DFT results

RPBE//r²SCAN+rVV10 run on initially bare amorphous HfO2, after adsorbing 0.8 HF per nm², 1.20 nm² cell (remark: one patch of a glass that a learned potential made) finished: vacuum level shift relative to the unmodified surface, referenced to the electrostatic potential deep in the slab = -0.05 eV
rev-vdW-DF2//r²SCAN+rVV10 run on Si(110):H with one H on every top-layer Si atom, plus 3.2 adsorbed H per nm², surface unit cell of 1.25 nm² (remark: a rebuilt layer, which a real surface needn't reach; r2SCAN+rVV10 missed its lab check on level shifts) finished: vacuum level shift relative to the unmodified surface, referenced to the electrostatic potential deep in the slab = 0.04 eV
r²SCAN+rVV10 run on initially clean α-Al2O3(0001) surface after adsorption of 0.7 HBr molecules per nm², surface unit cell of 1.37 nm² finished: vacuum level shift relative to the unmodified surface, referenced to the electrostatic potential deep in the slab = 0.69 eV